Relaxed structures from a DFT study of MoCl4 adsorbed on Si-terminated tetragonal MoSi2(112) precovered with 8.1 Cl per nm²

They can include metastable forms and reference structures, such as a clean host or a free molecule. Learned potentials proposed many of the starting structures, and made any amorphous part.

A slab (Cl14Mo25Si60, net moment 1.9 μB), relaxed in rev-vdW-DF2 with the first 48 atoms held:
99
Lattice="12.8556 0 0 -3.222 9.6417 0 0 0 30" pbc="T T F"
Si 3.178 3.18 6
Si 9.606 3.18 6
Si -0.039 6.394 6
Si 6.389 6.394 6
Si 3.172 9.608 6
Si 9.6 9.608 6
Si 5.609 2.397 6.673
Si 12.036 2.397 6.673
Si 2.392 5.611 6.673
Si 8.82 5.611 6.673
Si -0.825 8.825 6.673
Si 5.603 8.825 6.673
Mo 1.581 1.583 7.321
Mo 8.009 1.583 7.321
Mo 4.793 4.797 7.321
Mo 11.22 4.797 7.321
Mo 1.576 8.011 7.321
Mo 8.004 8.011 7.321
Si 3.982 0.769 7.968
Si 10.41 0.769 7.968
Si 0.765 3.983 7.968
Si 7.193 3.983 7.968
Si 3.977 7.197 7.968
Si 10.404 7.197 7.968
Si 3.196 3.199 8.641
Si 9.624 3.199 8.641
Si -0.02 6.413 8.641
Si 6.407 6.413 8.641
Si 3.191 9.627 8.641
Si 9.619 9.627 8.641
Mo 5.597 2.385 9.289
Mo 12.024 2.385 9.289
Mo 2.38 5.599 9.289
Mo 8.808 5.599 9.289
Mo -0.836 8.813 9.289
Mo 5.591 8.813 9.289
Si 1.57 1.571 9.937
Si 7.997 1.571 9.937
Si 4.781 4.785 9.937
Si 11.209 4.785 9.937
Si 1.564 7.999 9.937
Si 7.992 7.999 9.937
Si 4 0.787 10.609
Si 10.428 0.787 10.609
Si 0.784 4.001 10.609
Si 7.212 4.001 10.609
Si 3.995 7.215 10.609
Si 10.423 7.215 10.609
Mo 3.197 3.194 11.24
Mo 9.601 3.195 11.229
Mo 3.183 9.618 11.226
Mo -0.026 6.404 11.261
Mo 6.406 6.39 11.282
Mo 9.608 9.611 11.276
Si 5.615 2.369 11.879
Si 2.412 5.602 11.864
Si 8.756 5.659 11.891
Si -0.823 8.825 11.874
Si 5.582 8.829 11.892
Si 12.003 2.378 12.034
Si 8.019 1.612 12.535
Si -1.46 4.739 12.554
Si 1.607 1.612 12.668
Si 4.795 4.773 12.705
Si 1.63 8.057 12.68
Si 8.039 8.024 12.78
Mo 4.013 0.787 13.13
Mo 3.985 7.217 13.112
Mo 10.372 0.799 13.194
Mo 7.226 3.931 13.22
Mo 0.88 4.041 13.171
Mo -2.382 7.228 13.189
Si 3.224 3.118 13.8
Si 0.087 6.406 13.815
Si 6.276 6.679 13.821
Si -3.067 9.553 13.797
Si 9.582 4.835 13.973
Si 2.988 9.363 14.367
Si 5.725 2.226 14.457
Si 9.165 2.596 14.504
Si 2.64 5.546 14.479
Si -0.526 8.706 14.49
Si 5.473 9.006 14.524
Si 11.771 1.373 15.136
Cl -0.009 3.248 15.442
Cl 6.767 5.282 15.389
Cl 9.872 6.345 15.567
Cl 2.437 8.787 16.327
Cl 5.369 2.523 16.503
Cl -0.91 8.828 16.54
Cl 8.866 2.569 16.582
Cl 2.646 5.314 16.555
Cl 5.762 8.551 16.562
Cl 11.829 0.725 17.086
Cl 7.104 0.986 19.354
Cl 3.964 6.948 19.448
Cl 7.04 8.857 20.049
Mo 4.816 8.831 20.291
Cl 4.374 8.875 22.484

A slab (Cl14Mo25Si60, net moment 2 μB), relaxed in rev-vdW-DF2 with the first 48 atoms held:
99
Lattice="12.8556 0 0 -3.222 9.6417 0 0 0 30" pbc="T T F"
Si 3.178 3.18 6
Si 9.606 3.18 6
Si -0.039 6.394 6
Si 6.389 6.394 6
Si 3.172 9.608 6
Si 9.6 9.608 6
Si 5.609 2.397 6.673
Si 12.036 2.397 6.673
Si 2.392 5.611 6.673
Si 8.82 5.611 6.673
Si -0.825 8.825 6.673
Si 5.603 8.825 6.673
Mo 1.581 1.583 7.321
Mo 8.009 1.583 7.321
Mo 4.793 4.797 7.321
Mo 11.22 4.797 7.321
Mo 1.576 8.011 7.321
Mo 8.004 8.011 7.321
Si 3.982 0.769 7.968
Si 10.41 0.769 7.968
Si 0.765 3.983 7.968
Si 7.193 3.983 7.968
Si 3.977 7.197 7.968
Si 10.404 7.197 7.968
Si 3.196 3.199 8.641
Si 9.624 3.199 8.641
Si -0.02 6.413 8.641
Si 6.407 6.413 8.641
Si 3.191 9.627 8.641
Si 9.619 9.627 8.641
Mo 5.597 2.385 9.289
Mo 12.024 2.385 9.289
Mo 2.38 5.599 9.289
Mo 8.808 5.599 9.289
Mo -0.836 8.813 9.289
Mo 5.591 8.813 9.289
Si 1.57 1.571 9.937
Si 7.997 1.571 9.937
Si 4.781 4.785 9.937
Si 11.209 4.785 9.937
Si 1.564 7.999 9.937
Si 7.992 7.999 9.937
Si 4 0.787 10.609
Si 10.428 0.787 10.609
Si 0.784 4.001 10.609
Si 7.212 4.001 10.609
Si 3.995 7.215 10.609
Si 10.423 7.215 10.609
Mo 3.197 3.194 11.24
Mo 9.601 3.194 11.23
Mo 3.183 9.618 11.226
Mo -0.025 6.404 11.262
Mo 6.405 6.39 11.282
Mo 9.608 9.612 11.275
Si 5.614 2.369 11.881
Si 2.413 5.602 11.865
Si 8.755 5.66 11.889
Si -0.821 8.825 11.874
Si 5.58 8.83 11.895
Si 12.003 2.377 12.035
Si 8.018 1.61 12.536
Si -1.459 4.739 12.555
Si 1.609 1.612 12.666
Si 4.795 4.774 12.704
Si 1.629 8.056 12.682
Si 8.039 8.025 12.774
Mo 4.012 0.787 13.131
Mo 3.985 7.217 13.113
Mo 10.371 0.798 13.197
Mo 7.227 3.931 13.219
Mo 0.881 4.04 13.171
Mo -2.382 7.23 13.183
Si 3.226 3.118 13.802
Si 0.085 6.404 13.817
Si 6.276 6.679 13.821
Si -3.066 9.552 13.796
Si 9.58 4.837 13.968
Si 2.988 9.36 14.368
Si 5.733 2.219 14.459
Si 9.166 2.599 14.502
Si 2.64 5.547 14.484
Si -0.529 8.704 14.492
Si 5.48 8.999 14.537
Si 11.77 1.365 15.142
Cl 0.006 3.232 15.435
Cl 6.762 5.277 15.386
Cl 9.842 6.373 15.54
Cl 2.426 8.79 16.324
Cl 5.388 2.518 16.505
Cl -0.921 8.815 16.542
Cl 8.868 2.576 16.584
Cl 2.647 5.324 16.562
Cl 5.744 8.561 16.574
Cl 11.826 0.73 17.097
Cl -1.005 5.115 18.289
Cl 8.27 5.856 18.704
Mo 10.076 4.917 19.64
Cl 9.699 2.764 20.114
Cl 10.52 6.008 21.541

A slab (Cl14Mo25Si60, net moment 0.9 μB), relaxed in rev-vdW-DF2 with the first 48 atoms held:
99
Lattice="12.8556 0 0 -3.222 9.6417 0 0 0 30" pbc="T T F"
Si 3.178 3.18 6
Si 9.606 3.18 6
Si -0.039 6.394 6
Si 6.389 6.394 6
Si 3.172 9.608 6
Si 9.6 9.608 6
Si 5.609 2.397 6.673
Si 12.036 2.397 6.673
Si 2.392 5.611 6.673
Si 8.82 5.611 6.673
Si -0.825 8.825 6.673
Si 5.603 8.825 6.673
Mo 1.581 1.583 7.321
Mo 8.009 1.583 7.321
Mo 4.793 4.797 7.321
Mo 11.22 4.797 7.321
Mo 1.576 8.011 7.321
Mo 8.004 8.011 7.321
Si 3.982 0.769 7.968
Si 10.41 0.769 7.968
Si 0.765 3.983 7.968
Si 7.193 3.983 7.968
Si 3.977 7.197 7.968
Si 10.404 7.197 7.968
Si 3.196 3.199 8.641
Si 9.624 3.199 8.641
Si -0.02 6.413 8.641
Si 6.407 6.413 8.641
Si 3.191 9.627 8.641
Si 9.619 9.627 8.641
Mo 5.597 2.385 9.289
Mo 12.024 2.385 9.289
Mo 2.38 5.599 9.289
Mo 8.808 5.599 9.289
Mo -0.836 8.813 9.289
Mo 5.591 8.813 9.289
Si 1.57 1.571 9.937
Si 7.997 1.571 9.937
Si 4.781 4.785 9.937
Si 11.209 4.785 9.937
Si 1.564 7.999 9.937
Si 7.992 7.999 9.937
Si 4 0.787 10.609
Si 10.428 0.787 10.609
Si 0.784 4.001 10.609
Si 7.212 4.001 10.609
Si 3.995 7.215 10.609
Si 10.423 7.215 10.609
Mo 3.189 3.173 11.248
Mo -0.035 6.412 11.247
Mo 9.619 9.598 11.228
Mo 9.609 3.218 11.338
Mo 6.381 6.402 11.275
Mo 3.191 9.62 11.258
Si 5.562 2.422 11.819
Si 2.367 5.595 11.9
Si 8.798 5.633 11.923
Si -0.821 8.8 11.872
Si 12.049 2.396 11.993
Si 5.542 8.811 11.96
Si 8.11 1.529 12.538
Si 1.602 8.028 12.457
Si -1.581 4.844 12.644
Si 4.798 4.776 12.648
Si 8.034 8.047 12.564
Si 1.676 1.605 12.684
Mo 4.123 0.708 13.248
Mo 10.506 0.772 13.192
Mo 0.785 4.014 13.162
Mo 7.219 4.012 13.172
Mo 10.401 7.263 13.215
Mo 3.934 7.21 13.265
Si 0.144 0.078 13.725
Si 3.112 3.586 13.816
Si 9.552 2.974 13.94
Si 6.463 6.316 13.911
Si 6.256 1.944 14.136
Si -0.327 6.196 14.366
Si 9.025 5.409 14.466
Si 2.037 5.881 14.537
Si 6.178 8.628 14.519
Si -0.656 8.74 14.468
Si 2.577 8.872 14.555
Si 11.471 1.386 15.401
Cl 3.64 2.171 15.38
Cl 0.16 2.97 15.374
Cl 4.857 6.106 15.415
Cl 9.268 7.326 15.509
Cl 7.402 1.43 15.95
Mo 8.318 3.732 16.121
Cl -0.953 5.712 16.318
Cl -0.829 9.002 16.515
Cl 2.228 5.346 16.571
Cl 6.121 8.643 16.62
Cl 2.383 8.668 16.624
Cl 12.316 0.388 17.034
Cl 10.223 2.522 16.975
Cl 6.213 3.999 17.062
Cl 8.981 5.243 17.743

A slab (Cl14Mo25Si60, net moment 2 μB), relaxed in rev-vdW-DF2 with the first 48 atoms held:
99
Lattice="12.8556 0 0 -3.222 9.6417 0 0 0 30" pbc="T T F"
Si 3.178 3.18 6
Si 9.606 3.18 6
Si -0.039 6.394 6
Si 6.389 6.394 6
Si 3.172 9.608 6
Si 9.6 9.608 6
Si 5.609 2.397 6.673
Si 12.036 2.397 6.673
Si 2.392 5.611 6.673
Si 8.82 5.611 6.673
Si -0.825 8.825 6.673
Si 5.603 8.825 6.673
Mo 1.581 1.583 7.321
Mo 8.009 1.583 7.321
Mo 4.793 4.797 7.321
Mo 11.22 4.797 7.321
Mo 1.576 8.011 7.321
Mo 8.004 8.011 7.321
Si 3.982 0.769 7.968
Si 10.41 0.769 7.968
Si 0.765 3.983 7.968
Si 7.193 3.983 7.968
Si 3.977 7.197 7.968
Si 10.404 7.197 7.968
Si 3.196 3.199 8.641
Si 9.624 3.199 8.641
Si -0.02 6.413 8.641
Si 6.407 6.413 8.641
Si 3.191 9.627 8.641
Si 9.619 9.627 8.641
Mo 5.597 2.385 9.289
Mo 12.024 2.385 9.289
Mo 2.38 5.599 9.289
Mo 8.808 5.599 9.289
Mo -0.836 8.813 9.289
Mo 5.591 8.813 9.289
Si 1.57 1.571 9.937
Si 7.997 1.571 9.937
Si 4.781 4.785 9.937
Si 11.209 4.785 9.937
Si 1.564 7.999 9.937
Si 7.992 7.999 9.937
Si 4 0.787 10.609
Si 10.428 0.787 10.609
Si 0.784 4.001 10.609
Si 7.212 4.001 10.609
Si 3.995 7.215 10.609
Si 10.423 7.215 10.609
Mo 3.198 3.194 11.24
Mo 9.601 3.194 11.23
Mo 3.183 9.618 11.225
Mo -0.025 6.404 11.263
Mo 6.405 6.39 11.282
Mo 9.608 9.612 11.275
Si 5.615 2.369 11.881
Si 2.413 5.602 11.866
Si 8.755 5.66 11.889
Si -0.821 8.825 11.873
Si 5.581 8.83 11.895
Si 12.003 2.377 12.035
Si 8.019 1.61 12.535
Si -1.458 4.739 12.556
Si 1.609 1.612 12.666
Si 4.796 4.773 12.704
Si 1.63 8.056 12.681
Si 8.038 8.025 12.774
Mo 4.012 0.786 13.13
Mo 3.986 7.217 13.113
Mo 10.371 0.798 13.197
Mo 7.227 3.93 13.22
Mo 0.881 4.04 13.172
Mo -2.382 7.231 13.183
Si 3.227 3.116 13.802
Si 0.086 6.404 13.819
Si 6.277 6.677 13.822
Si -3.066 9.552 13.794
Si 9.581 4.836 13.967
Si 2.987 9.357 14.369
Si 5.736 2.215 14.459
Si 9.166 2.598 14.505
Si 2.649 5.542 14.483
Si -0.53 8.706 14.49
Si 5.48 8.999 14.537
Si 11.771 1.363 15.141
Cl 0.005 3.231 15.437
Cl 6.763 5.277 15.389
Cl 9.844 6.372 15.539
Cl 2.422 8.782 16.324
Cl 5.392 2.512 16.505
Cl -0.926 8.834 16.538
Cl 8.877 2.583 16.587
Cl 2.673 5.317 16.56
Cl 5.742 8.564 16.574
Cl 11.831 0.72 17.094
Cl -0.713 5.378 18.216
Cl 8.545 5.867 18.775
Mo 10.443 5.036 19.63
Cl 10.23 2.847 20.036
Cl -1.962 6.105 21.541

A slab (Cl14Mo25Si60), relaxed in rev-vdW-DF2 with the first 48 atoms held:
99
Lattice="12.8556 0 0 -3.222 9.6417 0 0 0 30" pbc="T T F"
Si 3.178 3.18 6
Si 9.606 3.18 6
Si -0.039 6.394 6
Si 6.389 6.394 6
Si 3.172 9.608 6
Si 9.6 9.608 6
Si 5.609 2.397 6.673
Si 12.036 2.397 6.673
Si 2.392 5.611 6.673
Si 8.82 5.611 6.673
Si -0.825 8.825 6.673
Si 5.603 8.825 6.673
Mo 1.581 1.583 7.321
Mo 8.009 1.583 7.321
Mo 4.793 4.797 7.321
Mo 11.22 4.797 7.321
Mo 1.576 8.011 7.321
Mo 8.004 8.011 7.321
Si 3.982 0.769 7.968
Si 10.41 0.769 7.968
Si 0.765 3.983 7.968
Si 7.193 3.983 7.968
Si 3.977 7.197 7.968
Si 10.404 7.197 7.968
Si 3.196 3.199 8.641
Si 9.624 3.199 8.641
Si -0.02 6.413 8.641
Si 6.407 6.413 8.641
Si 3.191 9.627 8.641
Si 9.619 9.627 8.641
Mo 5.597 2.385 9.289
Mo 12.024 2.385 9.289
Mo 2.38 5.599 9.289
Mo 8.808 5.599 9.289
Mo -0.836 8.813 9.289
Mo 5.591 8.813 9.289
Si 1.57 1.571 9.937
Si 7.997 1.571 9.937
Si 4.781 4.785 9.937
Si 11.209 4.785 9.937
Si 1.564 7.999 9.937
Si 7.992 7.999 9.937
Si 4 0.787 10.609
Si 10.428 0.787 10.609
Si 0.784 4.001 10.609
Si 7.212 4.001 10.609
Si 3.995 7.215 10.609
Si 10.423 7.215 10.609
Mo 9.614 3.198 11.238
Mo 3.172 9.604 11.226
Mo 9.625 9.604 11.231
Mo 3.174 3.203 11.329
Mo -0.026 6.388 11.288
Mo 6.393 6.399 11.275
Si 12.044 2.39 11.83
Si 5.537 2.462 11.854
Si 2.394 5.63 11.948
Si 8.815 5.603 11.875
Si -0.831 8.82 11.919
Si 5.561 8.815 12.031
Si 8.205 1.553 12.525
Si 11.176 4.816 12.624
Si 1.643 7.99 12.609
Si 8.011 8.043 12.59
Si 1.626 1.556 12.688
Si 4.849 4.811 12.757
Mo 10.514 0.847 13.12
Mo 4.066 0.718 13.194
Mo 0.731 4.003 13.184
Mo 7.262 4.015 13.186
Mo 10.416 7.185 13.18
Mo 4.014 7.234 13.267
Si -0.037 0.188 13.744
Si 6.635 6.359 13.802
Si 6.366 1.637 13.878
Si 3.051 3.503 13.949
Si -0.12 6.25 13.928
Si 11.979 2.559 14.348
Si 9.598 3.076 14.284
Si 9.095 5.438 14.466
Si -0.195 8.49 14.484
Si 2.878 9.094 14.525
Si 3.366 5.645 15.114
Si 5.463 7.858 15.181
Cl 9.835 0.012 15.297
Cl 3.528 1.91 15.337
Cl 6.532 3.096 15.432
Cl 9.693 8.441 15.36
Mo 0.934 4.375 15.783
Cl -0.21 2.151 16.361
Cl 9.402 2.722 16.4
Cl 8.556 5.8 16.474
Cl 1.875 6.516 16.534
Cl 4.653 4.972 16.613
Cl -1.024 5.298 16.591
Cl -0.392 8.764 16.552
Cl 2.858 9.516 16.602
Cl 5.565 7.745 17.25
Cl 2.084 3.557 17.634
